NbP (P6̄m2) was studied in LDA, where its density of states within about 0.2 eV of the Fermi energy equals 0.263 states/eV per atom and its Fermi-surface average of vF equals 3.123 10⁵ m/s.